Computed values

* Pb3Cu2O4 [P4/mnc, No. 128]: r2SCAN+U ρ_calc 7.85 g/cc, decomposition energy (negative if stable) 46 meV per atom
* SrMg2N2 [Pnma], (102) surface: r2SCAN surface energy 0.98 J/m²
* InAl2S4 [Fd-3m]: r2SCAN, for the best-conducting or the mean polarisation lowest plasmon energy ħω_p (highest-conductivity or averaged polarization) 1.55 eV
* Ca2NiN2 [I4/mmm, No. 139]: r2SCAN net magnetization 0.00 μ_B/atom
* Li5Zn2Ni3In5O15 [C2]: harmonic phonons (r2SCAN, with PBEsol+U's Born charges) r2SCAN wavenumber of the highest optical mode at Γ excluding the non-analytical term 621 cm^-1, ω_min at cell-doubling q-points (r2SCAN, negative if imaginary) 43 cm^-1, first moment of the normalized r2SCAN phonon density of states 308 cm^-1, r2SCAN first phonon gap ω_top/ω_bottom (no gap = 1) 1.01, zero-point energy (r2SCAN) 57.4 meV per atom
* potassium hydroxide (KOH) [Cmc2_1, No. 36]: r2SCAN+rVV10 ρ_calc 2.35 g/cc, decomposition energy (negative if stable) -185 meV per atom, cohesive energy 3.52 eV per atom; vs experimental value: KOH (P21/m): density 2.1 g/cm³ (specific gravity), cohesive energy 3.3885 eV per atom (enthalpy of atomisation at 298.15 K)
* MgAl2SiN4 [P2_1, No. 4]: r2SCAN electronic part of the relative permittivity at the r²SCAN level 4.15
* WTc3 [P4_2/mmc, No. 131], (210) facet: r2SCAN WF 4.48 eV
* Ca3Al2Ge3O12 garnet: r2SCAN net magnetization 0.00 μ_B/atom
* tetragonal BiOCl [P4/nmm]: HSE06 calculated direct band gap 4.12 eV; vs experimental value: smallest direct gap 3.5 eV (298 K, optical absorption)
* Ta6O [C2/c], (132) surface: r2SCAN WF 4.42 eV
* BaAu2 [P6/mmm, No. 191], (10-11) facet: r2SCAN+rVV10 surface energy 0.69 J/m²
* Li2Pd5In2 [P4/mmm, No. 123], (301) facet: r2SCAN WF 4.35 eV
* ordered PbAs0.25P0.75 [P-1, No. 2]: HSE06 calculated energy band gap 0.83 eV
* Cu2WO4 [Fd-3m]: PBEsol ρ_calc 7.88 g/cc, decomposition energy (negative if stable) 228 meV per atom
* TiNb [Pnma, No. 62]: r2SCAN+D4 heat of formation 0.05 eV per atom